Compound  Space group  Functional  Lowest optical phonon frequency at Γ (imaginary shown as negative) [cm-1]
triclinic Mg2PbSiPAs3  P1  PBEsol  56.48